| crystal | case | theory | reacting Mo-H distance at the transition state (shorter of two) [Å] | longer reacting Mo-H distance at the transition state [Å] | distance between the two reacting molybdenum atoms at the transition state [Å] |
|---|---|---|---|---|---|
| clean (110) facet of Mo | reaction MoCp2H2 → MoH(C5H5)2* + H* (MoCp2H2 = bis(cyclopentadienyl)dihydridomolybdenum) at a full inhibitor layer of aniline (bound by aniline → C6H6N* + ½ H2; 2.6 per nm²), less one molecule per cell,, 1.54 nm² cell | r²SCAN+rVV10 | 1.89 | 2.29 | 2.74 |